| Formula | System | Theory | Log10 of the forward rate constant in s⁻¹ (200 °C) | Log10 of the forward rate constant in s⁻¹ (300 °C) | Log10 of the forward rate constant in s⁻¹ (400 °C) | Log10 of the backward rate constant in s⁻¹ (300 °C, per site at unit coverages) |
|---|---|---|---|---|---|---|
| elementary step N<sub>2</sub>H<sub>4</sub>* → 2 NH<sub>2</sub>* on an Ru(10-15) slab with 1.8 EtCp/nm² precoverage | simulation cell of 1.69 nm² in the surface plane | harmonic transition-state theory on RPBE//rev-vdW-DF2 | 12.5 | 12.7 | 12.8 | -11.3 |